DFT results

With hybrid DFT (HSE06), we obtain for a gallium-on-copper substitution in AuCu I (1 in 16) (remark: doubtful: it relaxed to a cell whose proportions differ from the given one's by over 8%) a substitution energy E_sub of -0.32 eV.
Calculations on an aluminum-on-gallium substitution in triclinic Ba2Mg2Ga [P-1] (1 in 6) with hybrid DFT (HSE06) yield a substitution energy E_sub of 0.43 eV.